Task: estimate the r2SCAN on r2SCAN+rVV10 geometries result for 2H-MoS₂ (P63/mmc) substitutionally doped with vanadium to 7.7×10²⁰ cm⁻³ (4.17% of the molybdenum sites) (bulk layered host at its undoped r2SCAN+rVV10 lattice constants, regularly spaced neutral dopants, without spin-orbit effects) (remark: the same calculation in HSE06 missed its lab check).
Answer: optical effective mass of the holes 0.900 m_e and unscreened plasma energy 1.09 eV

Q: What does B2GP-PLYP-D3(BJ)//ωB97X-D3(BJ) give for the gas-phase dissociative electron attachment e⁻ + WO2(OH)(OtBu) → WO(OH)(OtBu) + O⁻ (remark: not checked against measurements)?
A: The thermochemical threshold energy at 0 K is 5.75 eV.

Task: estimate the LAK on r2SCAN geometries result for a Zn atom (bonded to 3 O and 1 H; to 5 O without the defect; 1.69 Å from the defect) at an O vacancy holding one H (charge -1; as H on metal; the missing O was bonded to 1 Ga and 3 Zn; nearest metals Zn at 2.0 Å, Ga at 2.2 Å, Zn at 2.5 Å, Zn at 2.5 Å and Zn at 2.7 Å) in low-density a-InGaZnO₄ model with ρ = 5.53 g·cm⁻³ (remark: such values missed their lab check; a learned potential made the glass; it may ionize in a larger cell; metals trap two of the electrons, and in HSE06 such forms are almost never as stable as charge +1; the sign means little, as η is near 1).
Answer: quadrupole coupling C_Q of ⁶⁷Zn 19.0 MHz

Task: estimate the HSE06 ΔSCF on r2SCAN+rVV10 geometries result for a surface Hf atom (bonded to 6 O, and to Cl of the adsorbate; 3.3 Å below the adsorbate-free surface's top heavy atom; one of 2 alike) beside intact adsorbed ZrCl4 on OH-terminated amorphous HfO₂ (6.7 OH nm⁻²) (areal coverage of 0.84 per square nanometer) (remark: its lab check passed, but had no case like this; one small patch, and a learned potential made the glass; its calibration, in a metal, may not carry over; a bond of the surface opens; less sure for a transition metal in a compound).
Answer: core-level Hf 4f7/2 binding energy (from the vacuum level of the adsorbate-free surface, calibrated to one measured line) 20.69 eV